DFT results

[r²SCAN+U] Np3ZnTl2O12 (space group No. 2): Tl-site V_zz = 5.20 ×10²¹ V/m², thallium electric field gradient (EFG) asymmetry parameter = 0.55, Zn-site V_zz = -3.06 ×10²¹ V/m², zinc electric field gradient (EFG) asymmetry parameter = 0.58, unsigned quadrupole coupling constant (QCC) of Zn = 9.04 MHz, maximum zinc nuclear quadrupole resonance (NQR) frequency = 2.57 MHz
[r2SCAN] IrNd2LiO6 (space group No. 14): hole effective mass m_h* at 17° from [100] = 6.0 m0, m_h* (17° from c*) = 20 m0
[r2SCAN] Pt2PdCoLa8 (space group No. 10): formation energy = -0.53 eV/atom
[r2SCAN] Nb3SiN (space group No. 63): elastic constant C44 = 99.1 GPa, elastic constant C55 = 145 GPa, elastic constant C66 = 163 GPa
[r2SCAN] Rh3Ba2O9 (space group No. 197): local magnetic moment on Rh = 0.74 Bohr magnetons
[r2SCAN] Al2Ir3Hf (space group No. 123): partial DOS of Hf 5d states at E_F per eV and Hf atom = 0.42, partial DOS of Ir 5d states at E_F per eV and Ir atom = 0.20, partial DOS of Al 3p states at E_F per eV and Al atom = 0.092
[r2SCAN] Y2IrAu (space group P4/mmm): ε′(633 nm) = -3.3, imaginary part of the dielectric function at 633 nm = 7.5
[r2SCAN] Ta2Ni2Ru (space group P4/mbm): atomic volume = 14.0 Å^3/atom
[r2SCAN] InK3F7 (space group No. 8): magnetic moment = 0.09 μ_B/atom
[r²SCAN+U] Fe5SbP6O24 (space group No. 1): Fe 3d electron count per atom (filled states) = 5.8, Fe 3d-band center vs. VBM (occupied states) = -5.41 eV, Sb 5s electron count per atom (filled states) = 0.7, Sb 5s-band center vs. VBM (occupied states) = -11.65 eV, Sb 5p electron count per atom (filled states) = 1.1, Sb 5p-band center vs. VBM (occupied states) = -8.39 eV
[r2SCAN] Co8MnTi2Hf (space group No. 160): theoretical electronic band gap = 0.00 eV
[r2SCAN] Sn4Ti6Y (space group No. 166): elastic constant C11 = 182 GPa, elastic constant C12 = 52.0 GPa, elastic constant C13 = 54.3 GPa, elastic constant C33 = 228 GPa, elastic constant C44 = 40.9 GPa, elastic constant C14 = -13.6 GPa